Q: What does HSE06 with spin-orbit coupling where it matters give for Ag2InAlTe4 (space group I-4) (carriers: electrons)?
A: The mean electron effective mass is 0.13 m_e.

Task: estimate the strained cells' levels (r²SCAN, without spin-orbit coupling) result for Li6BeO4 (space group Fd-3m) (temperature: 300, bands: hse06, carriers: holes, doping: 19).
Answer: holes' deformation potential 2.5 eV

Q: What does a calculation of effective masses (r²SCAN on HSE06's structure, without spin-orbit coupling) give for BaYCuTe3 (space group Cmcm)?
A: The electron mass in the lightest direction is 0.30 mₑ, the electron mass in the heaviest direction is 0.84 mₑ, the density-of-states mass of the electrons is 0.59 mₑ, the electrons' distance to the next band at their edge is 0.65 eV, the electrons' least distance to the next band, among the states near their edge is 0.37 eV and the mean hole mass is 0.52 mₑ.

Q: What does r2SCAN give for Sr2PdH4 (space group I4/mmm)?
A: The formation energy is -0.63 eV/atom.